Calculations on the (221) surface plane of YTh2Si2 (space group P4/mbm, no. 127) with DFT-r2SCAN yield an E_surf of 1.43 J/m². Calculations on the (001) surface of BaLaAgS3 (space group Pnma) with r²SCAN+rVV10 (remark: perhaps lowered by a distortion) yield an E_surf of 0.73 J/m². With r²SCAN+rVV10, we obtain for the (110) surface of HgZn2SeS2 (space group Cmc21) an E_surf of 0.45 J/m². With DFT-PBEsol, we obtain for the (10-11) surface plane of Ti4SiN3 (space group P6_3/mmc, no. 194) an E_surf of 2.04 J/m².